First-principles data

| Formula | Case | Functional | Remark | Result |
|---|---|---|---|---|
| α-cristobalite SiO2(101) with 4.9 single silanols per nm² | band of the rock of CH3 bonded to C (mixed with the C-C stretch of CH3 bonded to C; symmetric N-C stretch of CH2 bonded to C and N; the 3rd highest in wavenumber of 7 such; one mode per cell) at the reacting site after the step O-H* + Hf(NEt2)4 → O-Hf(NEt2)3* + HNEt2, 1.6 nm² cell | r2SCAN+rVV10 | not checked against measurements; the product may have lower forms | I_IR per cell (E ⊥ surface) 0.3 km/mol |
| Ir(111) with no preadsorbed species | band of the antisymmetric Mo-F stretch of F bonded to Ir and Mo (one mode per cell) at the reacting site after the step MoF6 → MoF5* + F*, 1.0 nm² supercell | rev-vdW-DF2 | not checked against measurements; the product may have lower forms | I_IR per cell (E ⊥ surface) 0.0 km/mol |
| Si(100)-(2×1), with one H on each dimer atom | band of the symmetric C-H stretch of CH3 bonded to C (4 modes per cell) at the reacting site after the step Si-H* + Ir(acac)3 → Si-Ir(acac)2* + Hacac, 1.2 nm² cell | r2SCAN+rVV10 | not checked against measurements; the product may have lower forms | I_IR per cell (E ⊥ surface) 4.6 km/mol |
| a-InGaZnO₄ with 6.9 surface OH sites per nm² | band of the bend of OH bonded to Ga (one mode per cell) at the reacting site after the step O-SiH2(NHtBu)* + H2O → O-SiH2(OH)* + tBuNH2 (earlier: SiH2(NHtBu)2 binds at O-H and loses NHtBu as tBuNH2), 1.2 nm² supercell | PBEsol | not checked against measurements; one small patch, and a learned potential made the glass; the product may have lower forms; rough, from few k-points | sum of the two in-plane components of the infrared intensity per cell 130 km/mol |
| hydroxylated monoclinic HfO2(-111), with 2.3 terminal OH and 2.3 bridging OH per nm² | band of the bend of CH bonded to two C and Ru (mixed with the C-C stretch of CH bonded to two C and Ru; the 2nd highest in wavenumber of 4 such; 2 modes per cell) at the reacting site after the step O-H* + Ru(EtCp)(dmpd) → O-Ru(EtCp)* + Hdmpd (dmpd = 2,4-dimethylpentadienyl), 1.3 nm² cell | rev-vdW-DF2 | not checked against measurements; the product may have lower forms | I_IR per cell (E ⊥ surface) 0.2 km/mol |
| (0001) surface of β-Si₃N₄ bearing 6.0 NH₂ and 6.0 NH per square nanometer | band of the antisymmetric N-H stretch of NH2 bonded to Mo (mixed with the antisymmetric N-H stretch of weakly hydrogen-bonded NH2 bonded to Si; one mode per cell) at the reacting site after the step N-MoF5* + NH3 → N-MoF4(NH2)* + HF (earlier: MoF6 binds at N-H and loses F as HF; one surface proton had also moved), 1.5 nm² supercell | r2SCAN+rVV10 | not checked against measurements; the product may have lower forms | I_IR per cell (E ⊥ surface) 5.0 km/mol |
| Ru(0001) with hcp-site O at one-quarter-monolayer coverage in a (2×2) arrangement | band of the antisymmetric C-H stretch of CH3 bonded to O (2 modes per cell) at the reacting site after the step MeOH → OMe* + H* (MeOH dissociates at a bond to H), 1.0 nm² supercell | r2SCAN+rVV10 | not checked against measurements; the product may have lower forms | I_IR per cell (E ⊥ surface) 0.0 km/mol |
| bare MgO(100) | band of the symmetric C-H stretch of CH3 bonded to Si (2 modes per cell) at the reacting site after the step SiMe3(NMe2) → SiMe3* + NMe2*, 1.4 nm² supercell | rev-vdW-DF2 | not checked against measurements; the product may have lower forms | I_IR per cell (E ⊥ surface) 1.3 km/mol |
| OH/H-terminated AlN(101̄0) (one OH on each surface Al, one H on each surface N) | band of the rock of CH3 bonded to N (the highest in wavenumber of 3 such; 3 modes per cell) at the reacting site after the step O-H* + Hf(NMe2)4 → O-Hf(NMe2)3* + HNMe2, 0.9 nm² supercell | rev-vdW-DF2 | not checked against measurements; the product may have lower forms | I_IR per cell (E ⊥ surface) 13 km/mol |
| Mo(110), with half a layer of O in threefold hollows (2×1) | band of the in-plane vibration of H bonded to three Mo (the lower in wavenumber of 2 such; 2 modes per cell) at the reacting site after the step H2 → H* + H* (H2 dissociates at a bond to H), 1.1 nm² cell | r2SCAN+rVV10 | not checked against measurements; the product may have lower forms | I_IR per cell (E ⊥ surface) 0.5 km/mol |
| Rh(111) with no preadsorbed species | band of the antisymmetric deformation of CH3 bonded to N (the lower in wavenumber of 2 such; 2 modes per cell) at the reacting site before the step NMe2* + H* → HNMe2 (earlier: HNMe2 dissociates at a bond to H), 1.0 nm² supercell | rev-vdW-DF2 | not checked against measurements | I_IR per cell (E ⊥ surface) 0.0 km/mol |
| OH-functionalized 4H-SiC(0001) with one group per top-layer Si atom | band of the Si-O stretch of OH bonded to Mo and Si (2 modes per cell) at the reacting site after the step O-H* + MoO2Cl2 → O-MoO2Cl* + HCl, 1.0 nm² supercell | PBEsol | not checked against measurements; an idealized termination; the product may have lower forms | I_IR per cell (E ⊥ surface) 16 km/mol |
| ZrO₂(1̄11) (monoclinic, hydroxylated, 4.5 bridging OH/nm²) | band of the bend of OH bonded to Hf and Zr (mixed with the Hf-O stretch of O bonded to Hf and Zr; bend of OH bonded to Zr; the 2nd highest in wavenumber of 3 such; one mode per cell) at the reacting site after the step O-HfCl3* + H2O → O-HfCl2(OH)* + HCl (earlier: HfCl4 binds at O-H and loses Cl as HCl), 1.3 nm² supercell | r2SCAN+rVV10 | not checked against measurements; the product may have lower forms | I_IR per cell (E ⊥ surface) 130 km/mol |
| α-Al₂O₃(0001) (hydroxylated, bridging OH: 15.3 nm⁻²) | band of the antisymmetric deformation of CH3 bonded to Si (6 modes per cell) at the reacting site before the step O-SiMe3* + TiCl4 → O-TiCl3* + SiMe3Cl (earlier: SiMe3(NMe2) binds at O-H and loses NMe2 as HNMe2), 1.4 nm² supercell | rev-vdW-DF2 | not checked against measurements | I_IR per cell (E ⊥ surface) 8.7 km/mol |
| Si₀.₅Ge₀.₅(100) surface with OH on the dimer Si and H on the dimer Ge, in a zigzag pattern along each row | band of the antisymmetric deformation of CH3 bonded to N (12 modes per cell) at the reacting site after the step O-H* + Hf(NMe2)4 → O-Hf(NMe2)3* + HNMe2, 1.2 nm² supercell | r2SCAN+rVV10 | not checked against measurements; one random arrangement of the alloy; the product may have lower forms | I_IR per cell (E ⊥ surface) 26 km/mol |